DFT results

Within HISS+SOC, a neutral Zn-on-Mg antisite defect (site 2 of 2) in Mg2Cd3ZnTe6 (#8) (36-atom simulation cell) is found to have a theoretical width of the largest electronic gap close to EF of 2.042 eV and a theoretical HOMO-LUMO energy gap ΔEHL of 2.042 eV.

Within r2SCAN, the NaGeBiTe3(11-20) surface (#156) (film thickness 4.3 Å) is found to have a valence band maximum below the vacuum level of 4.8 eV.

Within PET-OMat-S (machine-learned potential), CaAuGa (#44) (remark: without LO-TO splitting) is found to have a highest optical phonon frequency at Γ of 192 cm-1.

Within LDA, Cs4Na2Li2Te3Se (#42) is found to have a volume of 33 Å3/atom.